Simulation summary

r2SCAN-D4//ωB97X-D3(BJ) run on entrance-channel complex of the gas-phase WO(OH)2F2 + H2O → WO(OH)3F + HF protolysis, in the singlet electronic state (remark: not checked against measurements) finished: relative enthalpy ΔH at 298 K (isolated reactants taken as zero) = -61.7 kJ/mol